First-principles data

Within SCAN, Fe2TlS2 (I4/mmm) is found to have a density of states within about 0.2 eV of the Fermi energy of 0.324 states/eV per atom.
Within LAK, trigonal Hf2Au4Cd3 (P-3m1, no. 164) is found to have a density of states within about 0.2 eV of the Fermi energy of 0.395 states/eV per atom.